Simulation summary

low-density a-InGaZnO4 (ρ = 5.24 g/cm³), Zn atom (bonded to 4 O; 3.35 Å from the defect) at an O vacancy holding one H (charge +1; as H on metal; the missing O was bonded to 1 In, 1 Ga and 1 Zn; nearest metals Ga at 1.5 Å, Zn at 2.4 Å, In at 3.3 Å, Zn at 3.4 Å and Zn at 3.4 Å) | r²SCAN (remark: such values missed their lab check; a learned potential made the glass) | quadrupole coupling C_Q of ⁶⁷Zn: -21.0 MHz | field-gradient asymmetry η: 0.21